Relaxed structures from a DFT study of these cases:
- C on O's site with added F near the interface of amorphous Al2O3 on amorphous InGaZnO4
- C on O's site near the interface of amorphous Al2O3 on amorphous InGaZnO4

They can include metastable forms and reference structures, such as a clean host or a free molecule. Learned potentials proposed many of the starting structures, and made any amorphous part.

A periodic cell (Al52Ga20In20O158Zn20), relaxed in r2SCAN:
270
Lattice="11 0 0 0 11 0 0 0 25.6374" pbc="T T T"
Ga 8.351 3.726 0.086
O 7.611 9.579 0.232
In 2.431 3.886 0.439
Zn 3.533 0.355 0.655
O 5.733 7.093 0.655
O 0.057 10.661 0.791
O 5.69 3.129 1.041
Ga 5.647 5.125 0.952
O 9.421 5.072 0.985
In 9.466 9.296 0.989
Zn 7.462 0.864 1.094
O 3.808 5.27 1.149
In 3.627 7.385 1.125
O 1.487 7.799 1.074
In 0.162 6.238 1.495
O 8.508 2.632 1.617
O 3.035 2.123 1.697
Zn 1.427 9.644 1.722
O 3.359 9.73 1.692
O 5.795 0.566 2.186
Ga 4.861 2.165 2.312
Zn 10.301 3.441 2.299
O 0.348 1.742 2.41
O 1.042 4.542 2.385
O 9.692 7.673 2.411
O 8.78 10.832 2.447
O 6.681 5.208 2.538
Zn 8.534 5.999 2.664
Ga 10.367 0.425 3.198
Zn 7.535 3.425 3.177
O 4.022 7.28 3.215
Ga 1.958 2.141 3.314
O 6.271 8.779 3.387
In 4.309 9.475 3.547
O 0.403 9.781 3.482
In 7.062 10.683 3.721
O 9.23 4.407 3.768
O 4.288 2.796 3.908
O 0.84 6.801 3.878
In 5.937 6.707 3.964
Ga 10.559 8.131 4.006
O 2.725 0.679 4.208
O 7.102 1.856 4.259
Ga 1.11 4.985 4.404
O 8.031 6.828 4.534
O 1.177 3.163 4.667
Zn 2.708 7.126 4.684
O 10.309 0.933 4.954
Zn 1.639 10.315 5.031
O 5.235 10.747 5.042
Ga 4.327 1.347 5.126
O 3.011 8.944 5.165
Zn 4.411 4.116 5.347
O 2.833 5.287 5.253
O 6.175 4.93 5.412
O 7.95 10.124 5.533
O 6.403 2.013 5.552
In 8.356 4.973 5.632
O 10.13 8.507 5.738
Zn 10.679 2.661 5.856
O 5.506 7.38 6.07
In 7.621 8.124 6.201
O 0.37 5.381 6.31
In 9.818 10.585 6.424
O 3.693 2.365 6.522
O 8.988 3.276 6.566
In 6.562 0.251 6.874
O 0.942 10.624 6.854
Zn 10.536 6.98 6.98
In 4.286 8.772 7.033
Zn 5.649 5.749 7.188
O 8.599 6.465 7.201
In 2.052 4.553 7.303
Zn 2.258 1.183 7.409
O 0.921 2.661 7.451
O 3.847 10.769 7.468
O 2.375 7.779 7.614
O 4.121 4.593 7.703
O 6.523 9.3 7.656
O 8.575 0.509 7.844
Ga 1.265 9.199 7.985
O 6.147 1.939 8.169
In 8.134 2.572 8.325
Ga 4.516 2.808 8.252
O 10.624 8.441 8.419
O 6.463 5.56 8.915
Zn 8.422 5.702 9.028
O 3.27 1.649 9.2
O 4.457 8.7 9.258
Ga 3.772 10.634 9.347
In 0.181 3.011 9.415
O 9.252 3.944 9.4
Zn 2.744 7.564 9.544
O 2.003 9.946 9.519
O 1.967 4.135 9.574
O 10.476 1.064 9.84
In 6.48 9.217 9.847
In 8.769 10.838 9.975
O 4.859 3.412 10.164
Ga 10.467 7.877 10.208
Ga 5.257 5.251 10.262
O 5.291 10.966 10.343
O 8.901 6.975 10.387
O 7.849 1.765 10.485
O 1.05 7.011 10.519
Zn 0.858 0.004 10.604
O 3.761 6.351 10.591
Zn 5.941 1.789 10.707
Ga 3.04 2.811 10.787
O 10.382 9.502 11.244
O 2.006 1.34 11.5
O 0.131 3.556 11.496
In 1.445 5.231 11.513
In 9.199 2.812 11.69
O 5.92 5.929 11.87
Ga 4.466 7.553 11.877
Zn 7.905 6.332 11.955
O 5.991 8.632 11.973
O 3.446 9.272 11.961
O 3.042 4.054 12.206
Zn 4.97 10.551 12.365
O 5.013 1.527 12.452
O 8.402 4.544 12.478
O 10.162 1.26 12.888
Ga 1.034 1.371 13.037
Ga 9.945 9.009 12.991
Zn 4.432 5.04 13.144
O 8.427 7.905 13.138
Ga 2.252 9.185 13.289
O 3.694 6.932 13.419
O 0.647 8.216 13.427
O 0.539 5.474 13.523
Ga 6.776 8.532 13.715
Ga 5.867 2.232 13.841
O 7.724 2.251 13.84
O 1.557 10.806 13.929
O 6.307 10.285 14.043
O 5.912 4.097 14.133
Al 7.909 4.081 14.075
O 1.15 2.631 14.309
Al 0.162 4.05 14.412
O 9.61 9.967 14.516
Al 0.68 6.866 14.569
In 9.313 1.097 14.814
O 9.519 3.697 14.933
O 3.099 9.085 14.991
O 7.665 5.567 15.052
Al 3.788 7.394 15.23
O 5.865 7.597 15.15
O 5.383 1.487 15.486
Al 5.951 5.439 15.637
O 4.239 5.662 15.57
O 2.063 6.661 15.579
O 10.268 7.158 15.577
Al 2.013 10.362 15.668
Al 6.249 10.945 15.666
O 3.14 3.357 15.92
Al 9.911 8.929 15.921
Al 1.492 2.474 16.126
Al 2.622 5.035 16.14
O 7.898 0.294 16.24
O 0.743 4.256 16.151
Al 8.699 6.475 16.178
O 2.3 0.938 16.325
O 8.293 8.264 16.366
O 0.511 9.613 16.387
O 10.636 1.846 16.487
Al 4.645 2.73 16.538
Al 9.842 3.479 16.788
O 5.857 4.011 16.833
O 5.589 9.728 16.754
Al 6.571 8.163 16.852
O 8.159 2.753 17.309
O 9.042 5.079 17.26
O 6.849 6.331 17.323
O 4.039 7.646 17.286
Al 7.373 4.298 17.665
O 2.786 10.085 17.665
Al 7.968 1.088 17.82
Al 4.282 9.276 17.846
O 2.567 5.201 17.903
O 4.305 1.861 17.998
O 1.601 2.536 18.107
Al 1.029 9.517 18.105
Al 2.666 0.967 18.183
Al 2.844 6.863 18.347
O 1.435 7.866 18.534
O 10.379 3.445 18.598
O 6.538 0.468 18.666
Al 10.97 1.74 18.73
Al 1.214 4.272 18.674
O 6.806 8.467 18.662
O 10.299 9.049 18.675
O 9.402 0.762 18.799
O 0.961 0.164 18.863
O 0.159 5.679 18.973
Al 7.286 6.781 19.113
Al 9.509 4.995 19.319
Al 10.775 7.386 19.312
O 7.57 4.657 19.381
O 9.008 6.792 19.387
Al 5.137 1.407 19.495
O 4.642 9.288 19.637
Al 9.573 10.258 19.716
Al 6.466 9.901 19.787
O 3.396 0.747 19.934
O 3.536 6.726 19.967
O 6.022 6.334 20.281
O 6.008 2.751 20.394
O 1.922 4.213 20.37
O 0.52 1.863 20.539
O 8.069 10.112 20.53
Al 4.944 7.697 20.747
Al 1.077 0.143 20.769
Al 6.199 4.585 20.753
O 2.104 9.649 20.824
O 5.656 0.275 20.918
Al 3.025 5.434 21.038
O 0.204 7.405 21.028
Al 3.803 10.306 21.01
O 9.801 4.668 21.093
O 10.529 10.34 21.146
Al 1.35 3 21.543
O 6.314 8.687 21.451
O 4.438 4.505 21.558
Al 6.551 1.64 21.733
Al 1.767 8.104 21.775
Al 0.175 5.746 21.871
O 3.747 8.291 22
Al 7.696 9.497 22.137
O 8.252 2.127 22.178
O 1.985 6.276 22.177
Al 8.805 3.864 22.325
O 7.252 4.752 22.261
O 2.765 2.368 22.44
O 1.151 0.308 22.591
O 0.639 4.064 22.718
O 3.948 10.842 22.795
Al 4.164 3.349 22.867
Al 10.774 10.105 22.914
O 9.174 9.028 22.998
O 5.627 2.362 23.065
O 7.113 10.981 23.095
Al 2.591 0.825 23.346
O 10.225 6.072 23.348
O 0.913 8.673 23.337
O 5.2 6.367 23.363
Al 4.302 7.793 23.601
Al 8.434 1.177 23.709
Al 6.732 5.728 23.673
Al 5.412 10.713 23.818
Al 9.402 7.497 23.895
O 10.034 0.502 24.104
O 9.301 3.721 24.065
Al 10.975 4.419 24.322
O 7.697 7.136 24.266
O 5.447 9.017 24.282
O 4.014 3.455 24.611
O 3.005 7.697 24.731
Al 1.213 7.566 24.831
Al 5.626 2.517 24.947
O 2.095 0.721 25.006
O 7.481 1.905 25.008
O 5.03 0.799 25.13
O 6.765 4.595 25.064
O 1.061 5.61 25.197
O 10.37 7.868 25.314
Al 6.661 8.224 25.331
Al 0.382 1.087 25.357
O 0.539 2.927 25.357

A periodic cell (Al52CFGa20In20O157Zn20, charge +5), relaxed in r2SCAN:
271
Lattice="11 0 0 0 11 0 0 0 25.6374" pbc="T T T"
Ga 8.34 3.68 0.268
O 7.575 9.47 0.269
O 0.295 9.897 0.277
In 2.614 3.883 0.485
Zn 6.92 0.253 0.584
Zn 3.562 0.519 0.623
O 5.698 7.193 0.677
Ga 5.829 5.312 0.979
In 9.423 9.055 1.046
O 9.037 5.223 1.122
In 10.977 6.105 1.115
In 3.574 7.449 1.095
O 5.95 3.223 1.15
O 1.413 7.677 1.176
O 3.952 5.26 1.469
O 9.136 2.555 1.556
Zn 0.037 2.886 1.641
O 3.367 9.828 1.612
O 3.155 2.161 1.681
O 0.498 0.963 1.779
Zn 1.494 9.603 1.838
O 5.915 0.326 2.335
O 0.982 4.461 2.263
O 9.724 7.478 2.529
Ga 5.824 2.14 2.563
O 8.923 10.472 2.594
O 6.47 5.524 2.818
Zn 8.529 5.78 2.925
Ga 10.469 0.287 3.112
O 4.257 7.623 3.111
Zn 8.846 2.835 3.386
Zn 4.603 4.774 3.35
In 4.429 9.812 3.375
Ga 2.941 2.024 3.473
O 0.52 9.719 3.562
O 7.171 2.135 3.898
O 4.657 2.823 3.867
O 1.149 6.746 3.924
Ga 1.421 4.892 4.021
Ga 10.785 7.976 3.955
In 6.141 7.234 4.146
In 7.443 10.905 4.073
O 6.226 9.267 4.165
O 3.188 0.387 4.333
O 9.445 4.402 4.315
O 10.043 1.386 4.53
O 1.713 2.915 4.497
Zn 2.956 7.196 4.474
O 3.25 5.194 4.684
O 8.039 6.901 4.99
Zn 1.71 10.184 5.072
O 3.14 8.932 5.31
Ga 6.004 2.572 5.426
Zn 10.774 3.108 5.376
O 6.293 4.434 5.553
O 6.063 0.668 5.671
O 10.584 8.096 5.764
O 0.818 4.778 5.914
In 8.279 5.025 5.916
O 8.43 10.217 5.892
O 5.215 7.1 6.044
Zn 4.132 0.447 6.064
In 2.655 3.745 6.351
In 9.92 0.494 6.634
O 4.41 2.475 6.572
F 7.782 2.768 6.56
Zn 5.049 5.327 6.597
Zn 0.358 6.496 6.585
In 8.7 8.175 6.682
O 0.821 10.652 6.692
O 10.249 2.502 7.157
In 3.915 8.193 7.152
O 9.399 6.044 7.398
In 6.752 10.714 7.436
O 1.761 7.59 7.589
O 4.517 10.23 7.572
O 3.579 5.219 7.746
Ga 0.854 9.249 7.838
O 2.303 2.45 7.954
O 7.16 8.731 7.995
O 8.603 0.396 8.383
Ga 4.153 2.088 8.459
O 10.147 8.862 8.45
O 6.083 1.618 8.572
In 8.134 2.43 8.608
O 6.769 4.551 8.662
In 0.449 2.806 8.853
Zn 9.796 5.532 9.229
O 4.502 8.095 9.288
O 2.036 9.504 9.34
O 0.098 0.883 9.516
Ga 3.147 4.837 9.47
Ga 4.079 9.945 9.49
O 9.487 3.683 9.632
C 6.288 4.978 9.637
Zn 1.842 7.492 9.592
O 3.719 0.751 9.726
O 1.365 4.463 9.713
O 4.187 3.359 9.912
In 6.545 8.269 9.928
Zn 1.804 0.299 10.105
Ga 9.855 8.096 10.088
O 8.286 7.071 10.217
O 0.075 6.731 10.297
In 9.441 0.239 10.484
Zn 6.069 1.114 10.466
O 5.818 10.173 10.503
O 5.823 5.46 10.574
O 7.918 1.683 10.697
O 2.97 6.353 10.697
O 9.739 9.416 11.358
Ga 3.502 2.534 11.491
O 1.984 1.537 11.561
In 1.224 5.207 11.712
In 9.082 2.997 11.809
Ga 4.035 7.508 11.79
O 3.434 9.375 11.76
O 5.886 7.697 12.045
Zn 8.034 6.495 12.095
O 5.001 1.521 12.175
O 10.875 3.731 12.315
O 3.019 4.089 12.341
O 8.045 4.692 12.401
Zn 4.961 10.444 12.375
O 10.044 1.039 12.558
Ga 0.868 1.284 12.97
Ga 9.841 9.082 13.214
O 8.312 7.974 13.264
Ga 2.283 9.12 13.289
O 3.22 7.332 13.409
O 0.539 8.291 13.367
Ga 5.909 2.178 13.665
O 7.754 2.285 13.671
O 0.681 5.617 13.681
Ga 6.572 8.369 13.755
O 1.559 10.789 13.807
O 5.811 3.985 13.904
Zn 3.929 4.547 13.887
O 6.136 10.188 13.912
Al 0.024 4.037 14.142
Al 7.692 4.198 14.07
O 0.911 2.502 14.292
Al 0.621 7.043 14.658
O 9.561 10.062 14.706
In 9.245 1.144 14.806
O 9.367 3.845 14.829
O 7.445 5.718 14.995
O 3.156 9.282 14.997
O 5.679 7.655 15.23
O 5.251 1.507 15.27
Al 3.634 7.563 15.319
O 4.09 5.769 15.392
O 10.184 7.3 15.615
Al 1.999 10.495 15.593
Al 6.097 10.956 15.57
O 3.084 3.503 15.671
O 1.958 6.858 15.733
Al 5.813 5.785 15.834
O 0.649 4.297 16.006
O 7.711 0.406 16.129
Al 1.346 2.534 16.052
Al 2.369 5.13 16.12
Al 8.612 6.575 16.09
O 2.285 1.071 16.236
Al 9.863 9.042 16.23
O 8.166 8.332 16.341
O 0.569 9.676 16.306
O 10.497 1.921 16.412
Al 4.573 2.81 16.39
Al 9.745 3.594 16.688
O 5.754 4.144 16.689
O 5.508 9.797 16.736
Al 6.515 8.293 16.943
O 8.041 2.833 17.224
O 8.892 5.172 17.164
O 6.652 6.45 17.348
O 3.939 7.718 17.282
Al 7.253 4.353 17.625
O 2.77 10.233 17.633
Al 7.842 1.166 17.742
O 4.287 2.01 17.897
O 2.497 5.244 17.86
Al 4.209 9.356 17.859
O 1.52 2.624 17.994
Al 1.048 9.626 18.021
Al 2.638 1.103 18.113
Al 2.737 6.917 18.352
O 10.15 9.129 18.357
O 10.296 3.534 18.48
O 6.445 0.555 18.622
Al 10.865 1.812 18.647
O 1.374 8 18.555
O 9.306 0.813 18.672
Al 1.141 4.329 18.672
O 6.721 8.552 18.706
O 0.876 0.235 18.778
O 0.102 5.775 18.837
Al 9.441 5.091 19.206
Al 7.197 6.838 19.153
Al 10.704 7.465 19.234
O 7.462 4.794 19.317
O 8.942 6.893 19.29
Al 5.111 1.566 19.458
O 4.544 9.384 19.637
Al 9.471 10.302 19.58
O 3.34 0.938 19.849
Al 6.371 10.012 19.804
O 3.455 6.766 19.952
O 1.876 4.258 20.346
O 0.452 1.933 20.412
O 5.996 2.847 20.43
O 5.951 6.432 20.357
O 8.004 10.199 20.478
Al 0.98 0.208 20.677
Al 6.157 4.662 20.787
Al 4.839 7.799 20.753
O 2.092 9.785 20.829
O 5.569 0.404 20.872
O 9.785 4.749 20.919
Al 3.762 10.531 20.924
O 0.121 7.505 20.964
O 10.464 10.34 21.003
Al 2.95 5.495 21.068
Al 1.298 3.002 21.475
O 6.197 8.829 21.459
O 4.385 4.607 21.647
Al 6.613 1.702 21.793
Al 0.057 5.815 21.798
Al 1.683 8.188 21.754
O 3.611 8.228 22.03
Al 7.617 9.638 22.114
O 8.291 2.358 22.225
O 1.813 6.291 22.159
O 7.22 4.873 22.28
Al 8.909 4.2 22.374
O 0.989 0.491 22.491
O 2.693 2.476 22.515
O 0.414 3.965 22.628
O 3.869 10.947 22.736
Al 10.624 10.237 22.822
Al 4.151 3.391 22.914
O 7.018 0.124 22.999
O 9.084 9.088 22.969
O 5.625 2.424 23.112
O 9.801 5.947 23.091
Al 2.461 0.853 23.281
O 0.79 8.874 23.27
Al 6.623 5.782 23.676
O 5.058 6.449 23.67
Al 9.299 7.476 23.749
Al 4.152 7.907 23.651
Al 5.361 10.832 23.695
Al 8.723 1.689 23.826
O 10.029 0.517 24.185
O 9.351 3.517 24.211
O 7.607 7.185 24.211
Al 0.135 3.907 24.326
O 5.36 9.141 24.259
O 4.101 3.499 24.699
O 2.842 8.019 24.806
O 2.15 0.51 24.946
Al 5.746 2.637 24.985
Al 1.061 8.396 25.002
O 7.524 1.941 25.143
O 6.763 4.621 25.064
O 5.205 0.815 25.2
O 1.062 5.103 25.235
O 10.298 7.649 25.228
Al 6.556 8.23 25.197
O 0.636 2.566 25.375
Al 0.454 0.725 25.5

A periodic cell (Al52CFGa20In20O157Zn20, charge +5), relaxed in r2SCAN:
271
Lattice="11 0 0 0 11 0 0 0 25.6374" pbc="T T T"
Ga 8.326 3.693 0.293
O 7.58 9.471 0.285
O 0.302 9.903 0.3
In 2.613 3.881 0.496
Zn 6.909 0.249 0.568
Zn 3.561 0.491 0.634
O 5.687 7.195 0.675
Ga 5.814 5.314 0.98
O 5.935 3.208 1.137
In 10.969 6.108 1.127
In 3.57 7.439 1.103
In 9.432 9.085 1.061
O 9.031 5.231 1.171
O 1.41 7.674 1.204
O 3.948 5.253 1.471
O 9.128 2.563 1.571
O 3.362 9.81 1.63
O 3.153 2.144 1.676
Zn 0.024 2.89 1.652
O 0.493 0.973 1.817
Zn 1.491 9.602 1.865
O 5.885 0.279 2.314
O 0.972 4.46 2.261
Ga 5.791 2.098 2.525
O 9.73 7.517 2.531
O 8.955 10.497 2.629
O 6.468 5.517 2.8
Zn 8.511 5.859 2.951
O 4.247 7.597 3.118
Ga 10.488 0.317 3.182
Zn 8.821 2.895 3.393
Zn 4.644 4.746 3.378
In 4.421 9.781 3.402
Ga 2.922 2.011 3.466
O 0.532 9.732 3.592
O 7.178 2.084 3.813
O 4.653 2.789 3.848
Ga 1.393 4.846 4.027
O 1.073 6.705 4.001
Ga 10.77 8.002 3.973
In 7.417 10.868 4.042
In 6.108 7.173 4.186
O 6.226 9.209 4.17
O 3.176 0.379 4.339
O 9.492 4.37 4.385
Zn 2.905 7.169 4.43
O 1.72 2.912 4.51
O 10.111 1.411 4.638
O 3.219 5.19 4.614
O 8.081 6.878 4.916
Zn 1.724 10.189 5.108
O 3.143 8.896 5.278
Ga 6.052 2.545 5.358
O 6.317 4.411 5.44
Zn 10.767 3.144 5.481
O 6.037 0.62 5.605
O 10.61 8.152 5.79
In 8.257 5.026 5.925
O 8.433 10.221 5.88
O 0.863 4.741 5.987
Zn 4.124 0.502 6.061
O 5.287 6.977 6.106
F 7.833 2.503 6.347
In 2.807 3.818 6.294
Zn 0.407 6.509 6.538
In 9.904 0.52 6.649
O 4.529 2.515 6.569
In 8.711 8.179 6.647
O 0.824 10.71 6.715
Zn 5.35 5.249 6.902
In 3.96 8.14 7.093
O 9.426 6.107 7.345
O 10.115 2.643 7.401
In 6.753 10.675 7.378
O 4.522 10.217 7.515
O 1.794 7.616 7.559
O 3.631 5.227 7.746
O 2.415 2.372 7.794
Ga 0.891 9.273 7.832
O 7.16 8.693 7.943
O 6.838 4.424 8.079
O 8.61 0.416 8.366
Ga 4.224 2.075 8.447
In 8.057 2.483 8.46
O 10.209 8.948 8.512
O 6.101 1.525 8.556
In 0.69 2.744 8.778
C 7.175 4.934 9.23
Zn 9.707 5.895 9.223
O 4.47 8.1 9.23
O 2.063 9.508 9.341
Ga 4.143 9.955 9.415
Ga 3.277 4.846 9.485
Zn 2.005 7.495 9.543
O 0.175 0.949 9.586
O 3.738 0.739 9.718
O 1.452 4.409 9.698
O 8.344 4.453 9.66
O 6.465 5.747 9.834
In 6.538 8.098 9.846
O 4.227 3.323 9.913
Zn 1.847 0.217 10.21
Ga 10.076 8.253 10.203
O 0.193 6.765 10.282
O 8.489 7.305 10.291
In 9.459 0.28 10.411
Zn 6.157 1.065 10.455
O 5.868 10.11 10.468
O 8.021 1.809 10.579
O 3.04 6.321 10.708
O 9.967 9.579 11.439
Ga 3.538 2.504 11.48
O 2.031 1.485 11.62
In 1.246 5.188 11.679
Ga 4.064 7.467 11.843
O 3.448 9.33 11.799
In 8.966 2.945 12.022
Zn 7.965 6.468 12
O 5.915 7.608 12.041
O 5.056 1.49 12.147
O 10.787 3.779 12.229
O 3.029 4.056 12.334
Zn 5.008 10.392 12.329
O 7.986 4.703 12.491
O 10.011 1.081 12.644
Ga 0.861 1.263 12.997
O 8.325 7.963 13.225
Ga 2.284 9.1 13.308
Ga 9.849 9.068 13.252
O 3.224 7.292 13.442
O 0.545 8.261 13.383
Ga 5.862 2.159 13.684
O 7.709 2.261 13.725
O 0.719 5.588 13.662
Ga 6.594 8.327 13.762
O 1.521 10.761 13.832
Zn 3.896 4.556 13.897
O 6.137 10.15 13.911
O 5.767 3.957 13.966
Al 10.997 4.044 14.11
Al 7.629 4.216 14.139
O 0.92 2.542 14.259
Al 0.619 7.008 14.657
O 9.551 10.028 14.749
In 9.234 1.101 14.844
O 9.347 3.856 14.819
O 3.146 9.269 15.011
O 7.407 5.72 15.054
O 5.672 7.647 15.248
O 5.217 1.476 15.282
Al 3.623 7.551 15.339
O 4.072 5.756 15.425
O 10.179 7.271 15.613
Al 1.985 10.476 15.614
Al 6.077 10.927 15.566
O 3.062 3.494 15.688
O 1.942 6.846 15.75
Al 5.782 5.788 15.894
Al 1.333 2.536 16.038
O 0.621 4.296 16.011
O 7.684 0.386 16.14
Al 2.349 5.121 16.139
Al 8.612 6.558 16.105
O 2.256 1.064 16.235
Al 9.865 9.011 16.261
O 0.564 9.652 16.33
O 10.491 1.921 16.39
Al 4.557 2.802 16.401
O 8.166 8.304 16.368
Al 9.747 3.595 16.686
O 5.737 4.133 16.727
O 5.498 9.783 16.751
Al 6.512 8.286 16.965
O 8.034 2.82 17.216
O 8.878 5.162 17.181
O 3.922 7.711 17.297
O 6.618 6.449 17.395
Al 7.246 4.333 17.648
O 2.76 10.23 17.639
Al 7.825 1.157 17.748
O 4.268 2 17.906
O 2.482 5.234 17.878
Al 4.197 9.348 17.872
O 1.502 2.618 17.998
Al 1.042 9.616 18.043
Al 2.621 1.1 18.118
Al 2.726 6.907 18.37
O 10.14 9.116 18.372
O 10.28 3.523 18.487
O 6.431 0.553 18.635
O 1.365 7.99 18.578
O 9.298 0.804 18.668
Al 10.856 1.808 18.665
Al 1.127 4.319 18.688
O 6.722 8.557 18.725
O 0.865 0.228 18.789
O 0.089 5.766 18.85
Al 9.429 5.08 19.224
Al 7.187 6.838 19.174
O 7.46 4.777 19.337
O 8.932 6.883 19.31
Al 10.694 7.455 19.255
Al 5.095 1.56 19.471
O 4.533 9.376 19.648
Al 9.46 10.298 19.591
Al 6.36 10.011 19.819
O 3.322 0.931 19.859
O 3.45 6.756 19.966
O 0.44 1.929 20.424
O 5.99 2.837 20.44
O 1.864 4.251 20.36
O 5.947 6.425 20.376
O 7.994 10.207 20.492
Al 0.973 0.203 20.689
Al 6.151 4.653 20.802
Al 4.832 7.791 20.77
O 2.08 9.776 20.838
O 5.553 0.397 20.883
O 9.781 4.741 20.936
Al 3.749 10.525 20.933
O 0.112 7.498 20.983
O 10.455 10.337 21.013
Al 2.942 5.487 21.081
Al 1.286 2.995 21.49
O 6.191 8.824 21.468
O 4.378 4.597 21.651
Al 6.611 1.692 21.806
Al 0.051 5.809 21.816
Al 1.675 8.183 21.77
O 3.603 8.224 22.043
Al 7.61 9.635 22.125
O 8.289 2.354 22.245
O 1.807 6.285 22.173
O 7.215 4.868 22.294
Al 8.903 4.198 22.392
O 0.98 0.491 22.5
O 2.684 2.47 22.524
O 0.404 3.957 22.645
O 3.853 10.938 22.744
Al 10.618 10.238 22.835
Al 4.143 3.385 22.92
O 7.002 0.116 23.003
O 9.079 9.091 22.98
O 5.619 2.42 23.117
O 9.793 5.946 23.106
Al 2.452 0.849 23.294
O 0.785 8.875 23.285
Al 6.621 5.785 23.686
O 5.051 6.439 23.668
Al 4.146 7.898 23.665
Al 5.348 10.821 23.695
Al 8.731 1.701 23.85
Al 9.297 7.479 23.763
O 10.028 0.517 24.206
O 9.346 3.522 24.235
O 7.601 7.192 24.218
Al 0.131 3.906 24.345
O 5.355 9.134 24.269
O 4.094 3.496 24.701
O 2.832 8.011 24.818
O 2.144 0.506 24.959
Al 5.734 2.625 24.987
Al 1.057 8.397 25.018
O 6.77 4.633 25.08
O 5.193 0.807 25.196
O 7.518 1.937 25.151
O 1.056 5.105 25.247
O 10.296 7.657 25.242
Al 6.556 8.234 25.211
O 0.632 2.563 25.39
Al 0.455 0.727 25.525
